Computed values

compound  case  method  remark  work function change upon coating [eV]
bare Ir(111)  ordered monolayer of the amine C18H39N (R-NH2 → RNH2*, R = octadecyl), 4.49 molecules per nm², 2 per cell  optB88-vdW on rev-vdW-DF2 geometries  this kind of calculation missed its lab check; such changes were mostly too negative; noisy by about 0.05 eV  -3.43